Calculated properties

Compound; Symmetry; Method; Result; experiment
Hg2AuTe2I; C2; r2SCAN+rVV10; "ρ_calc 6.81 g/cm3; E_hull (compound itself excluded from the hull) 122 meV atom⁻¹; cohesive energy Ec 2.05 eV atom⁻¹"; -
MgSO4·H2O; C2/c; r2SCAN+rVV10; "ρ_calc 2.64 g/cm3; E_hull (compound itself excluded from the hull) -26 meV atom⁻¹; cohesive energy Ec 4.49 eV atom⁻¹"; density = 2.571 g/cm³ (kieserite, X-ray)
rhombohedral strontium praseodymium oxide (Sr3Pr4O9); R3; r²SCAN; "ρ_calc 5.53 g/cm3; E_hull (compound itself excluded from the hull) 107 meV atom⁻¹"; -
monoclinic cobalt iron oxide (Co3Fe9O16); P2; r2SCAN+U; "ρ_calc 5.22 g/cm3; E_hull (compound itself excluded from the hull) -1 meV atom⁻¹"; -
SrMo2O7; Pccm; r²SCAN; "ρ_calc 3.40 g/cm3; cohesive energy Ec 5.72 eV atom⁻¹"; -
orthorhombic SnK2SeS; Pnma; r²SCAN; "ρ_calc 3.10 g/cm3; E_hull (compound itself excluded from the hull) 22 meV atom⁻¹; cohesive energy Ec 3.18 eV atom⁻¹"; -
tetragonal lithium hexafluoromanganate(IV); I-42d; r²SCAN; "ρ_calc 1.91 g/cm3; E_hull (compound itself excluded from the hull) 132 meV atom⁻¹; cohesive energy Ec 4.13 eV atom⁻¹"; -
Be4SiB4; Cc; PBE; "ρ_calc 2.47 g/cm3; E_hull (compound itself excluded from the hull) 57 meV atom⁻¹; cohesive energy Ec 4.92 eV atom⁻¹"; -